HSEsol predicts that BiSb₃Se₄Te₂ in Pm (-1.5% biaxial strain parallel to (001)) has a computed smallest direct gap of 0.551 eV.
r2SCAN gives PbCd₅S₃Se₃ in Cm a computed smallest direct gap of 1.709 eV.
GLLB-SC predicts that tetragonal perovskite lead titanium oxide (+3% axial strain in the [110] direction) has a computed smallest direct gap of 3.328 eV.
PBE+D3 gives RbAlO2 in Fd-3m (-1.6% biaxial strain in the (111) plane) a computed smallest direct gap of 3.478 eV.